Computed values

[B3LYP-D4/C-PCM with 12 explicit outer waters] [Zr(C10H14N2O8)(H2O)2]²⁺(aq), dodecahedral, singlet, ligand bound by 2 amine N and 4 carboxyl O, protonated at carboxyl O ×2; ligand, in any protonation state: ethylenediaminetetraacetate (remark: a species often fell apart among outer waters): mean bond length from Zr to the ligand's carboxyl O = 2.152 Å, mean bond length from Zr to the ligand's amine N = 2.500 Å, mean bond length from Zr to water = 2.235 Å, number of hydrogen bonds donated to the outer waters = 6, number of hydrogen bonds accepted from the outer waters = 2